Calculated properties

r2SCAN gives orthorhombic Cu5AuAg2In6Sn2 (Fmm2) ((010) plane strained biaxially by +1.2%) a longest distance from Ag to its first shell of neighbours of 3.110 Å and a strain normal to the (010) plane of -1.319 %.

r2SCAN gives AgAu7CuSn2 (Cm) (-1.5% uniaxial strain along [100]) a longest distance from Ag to its first shell of neighbours of 3.364 Å and a mean transverse strain of 0.727 %.

PBEsol gives CoAg2Ni6Cu6 (Fmm2) (at 2 GPa) a longest distance from Ag to its first shell of neighbours of 2.691 Å and a change in volume of -1.081 %.

HSE06 gives AgSbS2 (Pnma) (-0.5% biaxial strain in the (010) plane) a longest distance from Ag to its first shell of neighbours of 2.606 Å and a strain normal to the (010) plane of 0.311 %.

PBEsol gives orthorhombic CsNpAgS3 (Cmcm) ((001) plane strained biaxially by +1.2%) a longest distance from Ag to its first shell of neighbours of 2.522 Å and a strain normal to the (001) plane of -0.273 %.